Simulation summary

At the r2SCANh level, HgZn$_5$Si$_6$As$_{12}$ (space group I$\bar{4}$, No. 82) shows a clamped-ion dielectric permittivity ε(∞) of 10.72, a lowest zone-center optical phonon frequency of 42 cm⁻¹ and a highest Γ-point phonon frequency including LO–TO splitting of 418 cm⁻¹.
At the r2SCAN level, Cu$_2$MgSiSe$_2$S$_2$ (space group C2, No. 5) shows a bulk modulus of 74 GPa.
At the r2SCAN, over all directions level, ScCrS$_3$ (scandium chromium sulfide) (space group P6$_3$22, No. 182) shows an electron band mass of 2.21 mₑ.
According to HSE06, AlIrTeO6 (space group P-421m) has a net spin moment of 0.00 Bohr magnetons per atom.
According to r2SCAN+U, TlCuO (thallium copper oxide) (space group C2/c, No. 15) has a modulus of rigidity of 5 GPa and a Young's modulus E of 15 GPa.
At the r2SCAN level, TiH$_2$ (titanium hydride) (space group R$\bar{3}$m, No. 166) (spin-orbit: if heavy) shows an Allen–Dynes logarithmic average frequency of 8.4 meV, a defect-free London length λ$_L$ calculated with r2SCAN, including the spin-orbit correction if any of 83 nm, a r2SCAN superconducting coherence length in the clean limit, including any spin-orbit correction of 784 nm and a λ⟨ω²⟩ (r2SCAN, with any SOC correction) of 646 meV².
At the r2SCAN level, akimotoite (MgSiO$_3$) (space group R$\bar{3}$, No. 148) shows a net spin moment of 0.00 Bohr magnetons per atom.
According to r2SCAN, CdZnGe2P4 (space group I-4) has a bulk modulus of 79 GPa.